Simulation summary

Formula	Case	Functional	Remark	Result
thermal ALD growth of RhSi on silicon-terminated RhSi(011) (MnP structure type, b < a < c) from rhodium acetylacetonate, Rh(acac)3, followed by SiH3N(CH3)2	doses: 10 Pa for 2 s then 100 Pa for 10 s, with 5 s purges, acac: acetylacetonate	a mean-field microkinetic model on optB88-vdW//rev-vdW-DF2 (worse than guessing on published processes)	this model missed its lab check; growth from the precursor alone may be false; the model has no sink for the precursor's carbon, so any that stays limits growth; no growth of RhSi, with solid C favoured; that may be false, as this functional puts deposition too far uphill	net Rh growth per cycle (200 °C) 0.00 atoms/nm²; net Si growth per cycle (200 °C) 0.00 atoms/nm²
thermal ALD of Rh on Rh(111) from Rh(hfac)(CO)2, then SiH4	doses: 10 Pa for 2 s then 100 Pa for 10 s, with 5 s purges, hfac: hexafluoroacetylacetonate	a mean-field microkinetic model on RPBE//rev-vdW-DF2 (worse than guessing on published processes)	this model missed its lab check; the model has no sink for the precursor's carbon, so any that stays limits growth; no growth of Rh, with solid Rh3Si4 favoured; that may be false, as this functional puts deposition too far uphill	net Rh growth per cycle (100 °C) 0.00 atoms/nm²